{"formula": "IrB", "sg": "Cmcm", "case": "(100) surface", "xc": "the study of adsorption in HSE06+D4 (starting from r2SCAN's structures)", "E_ads(H) from HSE06+D4 [eV]": -0.45, "E_ads(S) from HSE06+D4 [eV]": -0.72, "E_ads(H) − E_ads(S) (HSE06+D4) [eV]": 0.28}
{"formula": "ilmenite-type MgO₃Sn", "sg": "No. 148", "case": "ion: Cu, by: interstitial, directions: 1", "xc": "HSE06 (on a learned potential's structures, which DFT didn't relax again where its forces were small, with any size correction from that potential's own relaxations, and in HSE06's lattice)", "HSE06 migration barrier of interstitial Cu along the lowest-energy path [eV]": 1.25}
{"formula": "CsSc4FePtTe2", "sg": "P4/mmm", "xc": "DFT (r2SCAN)", "heat of formation [eV/atom]": -1.0}
{"formula": "Al₂GeSe", "sg": "No. 166", "xc": "DFT (r2SCAN)", "magnetic moment per atom [μB/atom]": 0.0}
{"formula": "NaSi₁₉C₁₈H₁₅", "sg": "No. 1", "xc": "DFT (r2SCAN)", "heat of formation [eV/atom]": -0.2}
{"formula": "Cu₃GaO₆Sc₂", "sg": "No. 193", "xc": "DFT (r2SCAN)", "heat of formation [eV/atom]": -2.2}
{"formula": "NaSr4SnSe2S2", "sg": "P-42m", "xc": "DFT (r2SCAN)", "shear modulus of elasticity [GPa]": 25, "Young's modulus [GPa]": 63}
{"formula": "HfTiSb", "sg": "I4/mmm", "case": "(001) surface, slab: large", "xc": "DFT (r2SCAN)", "H adsorption energy (r2SCAN) [eV]": -0.18, "N adsorption energy (r2SCAN) [eV]": -0.82, "hydrogen adsorption energy minus nitrogen adsorption energy with the r2SCAN meta-GGA functional [eV]": 0.64}
{"formula": "Cs₂CuSbSe₄", "sg": "No. 82", "case": "(100)-oriented surface", "xc": "DFT (r2SCAN)", "surface formation energy [J m-2]": 0.2}
{"formula": "Al₄Cd₃Se₁₅Zn₇", "sg": "No. 1", "xc": "DFT (r2SCAN)", "heat of formation [eV/atom]": -0.9}
{"formula": "RuOsTe4", "sg": "P21212", "xc": "r2SCAN+rVV10", "shear modulus of elasticity [GPa]": 82, "Young's modulus [GPa]": 202}
{"formula": "BaCd₂N₄W", "sg": "No. 121", "case": "face: (0 0 1)", "xc": "DFT (r2SCAN)", "mean specific surface energy of the Wulff polyhedron [J m-2]": 0.96, "proportion of the equilibrium particle surface occupied by the dominant facet type [%]": 88, "flatness of the equilibrium crystal shape": 1.11, "elongation of the equilibrium crystal shape": 1, "equilibrium crystal shape (ECS) sphericity Ψ": 0.89, "nanoparticle formation energy (size 5 nm) [eV/atom]": -0.331}
{"formula": "MnN", "sg": "P4", "xc": "DFT (r2SCAN)", "shear modulus of elasticity [GPa]": 118, "Young's modulus [GPa]": 295}
{"formula": "AlBr", "sg": "No. 216", "case": "(100)-oriented surface", "xc": "DFT (r2SCAN)", "remark": "perhaps lowered by a distortion", "surface formation energy [J m-2]": 0.1}
{"formula": "Ag₅Ba₆Te₉", "sg": "No. 8", "xc": "DFT (r2SCAN)", "magnetic moment per atom [μB/atom]": 0.0}
{"formula": "Hf3NbSi4As4", "sg": "C2/m", "case": "(001) surface, slab: large", "xc": "RPBE", "E_ads(H) from RPBE [eV]": -0.17, "adsorption energy of OH calculated with the RPBE functional [eV]": 0.33, "RPBE-calculated ΔE_ads(H) − ΔE_ads(OH) [eV]": -0.50}
{"formula": "AlCHf₂", "sg": "No. 63", "xc": "DFT (r2SCAN)", "average volume per atom [A^3/atom]": 16}
{"formula": "As₃CsIr₂Ru", "sg": "No. 12", "xc": "DFT (r2SCAN)", "shear modulus of elasticity [GPa]": 24, "Young's modulus [GPa]": 59}
{"formula": "TaNi7P2", "sg": "I4/mmm", "xc": "DFT (r2SCAN)", "calculated electronic band gap [eV]": 0.0}
{"formula": "Ba7Ca8SnO16", "sg": "Pmn21", "xc": "r2SCAN0", "heat of formation [eV/atom]": -2.8}
{"formula": "B₆Mo₃Ni₂₀", "sg": "No. 225", "case": "(311)-oriented surface, treated as non-magnetic", "xc": "DFT (r2SCAN)", "surface formation energy [J m-2]": 2.7}
{"formula": "Mg5RhPd5Bi", "sg": "P4/nmm", "case": "(001) surface", "xc": "DFT (r2SCAN)", "remark": "on (001), S next to Bi and Pd, H to Rh", "r2SCAN dissociative adsorption energy of H₂S (adjacent fragments) [eV]": -0.18}
{"formula": "Ca₃O₁₆Sc₈Th", "sg": "No. 31", "case": "neutral vacant O site (Va_{O})", "xc": "DFT (r2SCAN)", "ΔM_tot per vacancy [Bohr magnetons]": 1.24}
{"formula": "O₃RhY", "sg": "No. 63", "xc": "DFT (r2SCAN)", "heat of formation [eV/atom]": -2.4}
{"formula": "Ba₃O₈Sb₂", "sg": "No. 166", "xc": "DFT (r2SCAN)", "heat of formation [eV/atom]": -2.3}
{"formula": "Heusler Co₂MnSn", "case": "(110)-oriented surface", "xc": "DFT (r2SCAN)", "O adsorption energy (r2SCAN) [eV]": -0.77}
{"formula": "Hf₃O₈Pb", "sg": "No. 3", "xc": "DFT (r2SCAN)", "heat of formation [eV/atom]": -3.1}
{"formula": "B₃C₂N₃", "sg": "No. 8", "case": "treated as non-magnetic", "xc": "hybrid DFT (HSE06)", "heat of formation [eV/atom]": -0.9}
{"formula": "Mg12TeS11", "sg": "P21/m", "xc": "DFT (r2SCAN)", "heat of formation [eV/atom]": -1.6}
{"formula": "As₁₆S₁₆ScTa₂₄", "sg": "No. 6", "xc": "DFT (r2SCAN)", "heat of formation [eV/atom]": -0.8}
{"formula": "Co₃CrHf₂", "sg": "No. 166", "xc": "DFT (r2SCAN)", "magnetic moment per atom [μB/atom]": 0.9}
{"formula": "TlGa9(OH)10F20", "sg": "P-1", "case": "gap: G0W0, wavelength: 589, thickness: 500", "xc": "G₀W₀@r2SCAN", "calculated E_g (G0W0, target gap for shifting the spectrum) [eV]": 6.64}